Crystal; Symmetry; System; Functional; Result
ordered GeZr0.5Ti0.5O3; #123; external pressure of 6 GPa; DFT-LDA; atomic volume 11.9 Å³ per atom
lanthanum bismuth iron oxide La2BiFeO6; #148; -; MACE-MPA-0 (machine-learned potential); bulk modulus B_0 93 GPa